First-principles data

Compound & Space group & Functional & Result \\
\hline
tetragonal RbTlSe$_{2}$ & I4/mcm & hybrid DFT (HSE06) & theoretical E$_{g}$ (direct) 1.99 eV; bandgap calculated with spin–orbit coupling (SOC) 1.76 eV; theoretical direct gap E$_{g}$,dir with spin-orbit coupling included 1.84 eV \\
quadruple perovskite SrCu$_{3}$Sn$_{4}$O$_{12}$ & - & hybrid DFT (HSE06) & theoretical E$_{g}$ (direct) 3.08 eV; bandgap calculated with spin–orbit coupling (SOC) 3.08 eV \\
monoclinic Fr$_{5}$NpO$_{6}$ & C2/m & hybrid DFT (HSE06) & theoretical E$_{g}$ (direct) 3.20 eV; bandgap calculated with spin–orbit coupling (SOC) 2.81 eV; theoretical direct gap E$_{g}$,dir with spin-orbit coupling included 2.84 eV \\
monoclinic KFe$_{2}$Br$_{8}$ & C2/m & hybrid DFT (HSE06) & theoretical E$_{g}$ (direct) 1.42 eV \\
monoclinic NaBaBSe$_{3}$ & C2/m & hybrid DFT (HSE06) & theoretical E$_{g}$ (direct) 2.84 eV; bandgap calculated with spin–orbit coupling (SOC) 2.60 eV \\
LiTiCoGe & F-43m & hybrid DFT (HSE06) & theoretical E$_{g}$ (direct) 2.35 eV; bandgap calculated with spin–orbit coupling (SOC) 1.84 eV \\
monoclinic YSb$_{3}$S$_{6}$ & P2$_{1}$/m & hybrid DFT (HSE06) & theoretical E$_{g}$ (direct) 1.53 eV; bandgap calculated with spin–orbit coupling (SOC) 1.49 eV; theoretical direct gap E$_{g}$,dir with spin-orbit coupling included 1.50 eV \\
rhombohedral NaIn(CO$_{3}$)$_{2}$ & R$\bar{3}$ & hybrid DFT (HSE06) & theoretical E$_{g}$ (direct) 6.37 eV; bandgap calculated with spin–orbit coupling (SOC) 5.47 eV \\
monoclinic NbMn$_{2}$P$_{12}$ & C2/c & hybrid DFT (HSE06) & theoretical E$_{g}$ (direct) 1.15 eV \\
InNb(PO4)2(SO4) & Cc & hybrid DFT (HSE06) & theoretical E$_{g}$ (direct) 4.29 eV; bandgap calculated with spin–orbit coupling (SOC) 4.29 eV \\
C13H11Cl2CuN3OS & P-1 & hybrid DFT (HSE06) & theoretical E$_{g}$ (direct) 2.27 eV \\
BaAgCuSe2 & Cmme & hybrid DFT (HSE06) & theoretical E$_{g}$ (direct) 2.26 eV; bandgap calculated with spin–orbit coupling (SOC) 1.85 eV \\